Calculated properties

r2SCAN predicts that the (100) surface of Fe5Ga in C2/m (13.8 Å film) has a work function of 4.0 eV. HSE12 gives the (010) surface plane of Ti-Co-Al compound TiCoAl in Cmcm, orthorhombic (10.4-Å-thick slab) a work function of 4.4 eV. PBEsol gives the (001) surface of U2RhC2 in I4/mmm (18.5 Å film) a work function of 3.1 eV. HSE06 predicts that the (100) surface plane of titanium tantalum germanide (TiTa₂Ge₂) in P4/mbm, tetragonal (13.4-Å-thick slab) has a work function of 4.3 eV. PBEsol gives the (100) surface plane of LaPdGeP in P4/nmm, tetragonal (12.5-Å-thick slab) a work function of 3.9 eV. PBEsol gives the (110) surface plane of Pt-Ni-Al compound Pt₂Ni₃Al₅ in P2/m, monoclinic (10.9-Å-thick slab) a work function of 4.6 eV. PBEsol predicts that the (10-10) surface of VMoF6 in R-3 (7.4 Å film) has a work function of 5.7 eV. LDA predicts that the (110) surface plane of Y-Ni-Zn compound Y₂NiZn in P4/mmm, tetragonal (9.7-Å-thick slab) has a work function of 3.5 eV. r2SCAN gives the (010) surface plane of platinum palladium silicide (PtPdSi₂) in Pmc2₁, orthorhombic (6.0-Å-thick slab) a work function of 5.0 eV. BEEF-vdW gives the (010) surface plane of nickel silver selenide (NiAgSe₃) in C2/m, monoclinic (17.3-Å-thick slab) a work function of 5.3 eV. PBEsol predicts that the (001) surface plane of tantalum vanadium silicide (TaV₂Si₆) in C222, orthorhombic (6.4-Å-thick slab) has a work function of 4.3 eV. PBEsol gives the (100) surface plane of Ru-Ga-Al compound Ru₃Ga₂Al in Cmmm, orthorhombic (6.3-Å-thick slab) a work function of 4.8 eV. r2SCAN+D3(BJ) predicts that Sb substituting for Te in a sheet of Te2As2Se (1 in 24) has a work function of 5.1 eV. LDA gives the (100) surface plane of Ca-Zn-Al compound CaZn₃Al in I4mm, tetragonal (6.2-Å-thick slab) a work function of 3.9 eV. rev-vdW-DF2 predicts that an ultrathin sheet of Mo₂ReS₄Se₂ in Cm, monoclinic (N = 2 layers) has a work function of 4.4 eV. PBEsol predicts that the (110) surface of ZrNb3C2N2 in P4/mmm (6.7 Å film) has a work function of 3.3 eV.